According to DFT-HSE06, BiLi2Sr2SbTe6 (Pm) (1 + 1 superlattice) has a mean distance from Bi to its 6 nearest neighbours of 3.134 Å and a mean distance from Sb to its 6 nearest neighbours of 3.081 Å.